CGeRu2Y (Cmcm, orthorhombic)
functional: MACE-MPA-0 (machine-learned potential)
Voigt–Reuss–Hill shear modulus: 56.13 GPa
E_VRH: 151.2 GPa
Poisson's ratio (Voigt–Reuss–Hill average): 0.347

L10 RhV, Nb_Rh center, 1 out of 16
functional: SevenNet-0 (machine-learned potential)
substitution energy: 0.60 eV

Ag3Cu (P63/mmc, hexagonal)
functional: M11-L
DOS near EF (about ±0.4 eV): 0.273 states/eV per atom

Ni2SnZr (11-20) surface (P63/mmc, hexagonal), 10.6 Å slab
functional: HSE06
DOS near EF (about ±0.2 eV): 0.437 states/eV per atom

C2Mn3Zn (P63/mmc, hexagonal), Ni_Mn center (3-fold site), 1 out of 24
functional: r²SCAN
lattice constant a: 2.886 Å
lattice parameter c: 17.35 Å
average nearest-neighbor distance at the 3-coordinate dopant site: 1.959 Å
relative change in volume per atom: -0.399 %

GaMn2 (Fmmm, orthorhombic)
functional: r²SCAN
net magnetic moment μ: 2.42 Bohr magnetons per atom
experiment: GaMn2 (D022, I4/mmm): saturation moment per atom = 0.47 μB

alpha-OSn (P4/nmm, tetragonal), Co_Sn center, 1 out of 16
functional: r²SCAN
DOS near EF (about ±0.4 eV): 0.034 states/eV per atom
DOS spin polarization near EF: -29.86 %
net magnetic moment of the simulation cell (spin only): 3 μ_B
maximum atom-resolved spin moment: 2.528 μ_B

LiCaCoH6 (F-43m), (110) surface, 7.1 Å film
functional: HSEsol
computed direct band gap: 4.253 eV

AlGaSe4Sr (101) surface (P4/nbm, tetragonal), 9.6 Å slab
functional: BEEF-vdW
remark: doubtful: it includes the strain energy of another functional's geometry
surface energy: 0.56 J/m^2

CdHg2STe2 (100) surface (Imm2, orthorhombic), 4.5 Å slab
functional: PBEsol
CBM depth below vacuum: 4.14 eV

F4Zr (001) surface (P21/c, monoclinic), 15.3 Å slab
functional: HSE06
computed Eg: 7.06 eV

BaNi3Zn2 (P6/mmm, hexagonal), Ne_i⁰ center, 36-atom supercell
functional: r²SCAN
largest displacement magnitude among host-lattice atoms: 1.274 Å

LaO3Y (0001) surface (R-3, rhombohedral), 10.2 Å slab
functional: PBEsol
computed Eg: 1.87 eV

ZrTiTa2Si8 (C2), Nb substituting for Ta, 1 in 6
functional: WC
DOS near EF (about ±0.4 eV): 0.418 states/eV per atom

Au2Ge2Sr (110) surface (P4/nmm, tetragonal), 8.9 Å slab
functional: OFR2
remark: doubtful: it includes the strain energy of another functional's geometry
surface energy: 0.85 J/m^2

CdCl6IrRb (P312, trigonal), V_Cl⁰ center, 27-atom supercell
functional: HSE06
computed widest band gap in the vicinity of the Fermi level: 2.827 eV
computed ε(lowest unoccupied) − ε(highest occupied): 2.827 eV
net magnetic moment of the simulation cell (spin only): 1 μ_B
maximum atom-resolved spin moment: 0.647 μ_B